DFT results

When tetragonal Ag3Ta (space group P4/mmm, #123) is calculated with RPA@r2SCAN (remark: doubtful: the cell and its end members may not have kept one structure), the enthalpy of mixing ΔH_mix with respect to pure Im-3m tantalum and Im-3m silver is 373.4 meV atom⁻¹.